Formula & System & Functional & Remark & Result \\
\hline
single Mo adatom at a close-packed step of Ir(100) & - & transition-state theory on PBEsol with r2SCAN+rVV10's prefactor & the same calculation in r2SCAN+rVV10 missed its lab check on barriers & hopping rate per path for step descent at 25 °C 5.1e-21 s⁻¹; hopping rate per path for step descent at 100 °C 2.1e-14 s⁻¹; hopping rate per path for step descent at 250 °C 7.2e-07 s⁻¹; hopping rate per path for step descent at 400 °C 0.011 s⁻¹ \\
[Ni(C$_2$H$_8$N$_2$)(H$_2$O)$_4$]2+ in water & octahedral, triplet, ligand bound by 2 amine N; ligand, in any protonation state: ethylenediamine & ωB97M-V/SMD//B3LYP-D4 with no outer waters & - & intrinsic atomic orbital (IAO) charge of the Ni atom 1.35 e; intrinsic atomic orbital charge on the ethylenediamine ligand 0.29 e; mean IAO charge of the aqua ligands 0.09 e; partial charge on the most positive H atom from intrinsic atomic orbital analysis 0.432 e; spin population on Ni 1.74 \\
gas-phase conversion of HfI$_4$ to HfClI$_3$ via protonolysis by HCl with release of HI & - & ωB97X-D3(BJ) & - & d(Hf–Cl) of the new bond in the first product 2.31 Å; Mayer bond order of the first product's new hafnium–chlorine bond 1.20; Hirshfeld charge of Hf in the first product 0.45 e; length of the newly formed H–I bond in the second product 1.61 Å; Mayer bond order of the new H-I bond in the second product 0.99 \\
pristine Pt(111) & inhibitor layer of ethanol (bound by EtOH → C2H5O* + ½ H2), surface cell area 1.67 nm² & optB88-vdW//r2SCAN+rVV10 & r2SCAN+rVV10 missed its lab check on layers' densities and losses & reaction energy per additional molecule on increasing the coverage from 3.6 to 4.2 nm⁻² -0.15 eV; reaction energy per additional molecule on increasing the coverage from 4.2 to 4.8 nm⁻² 0.05 eV \\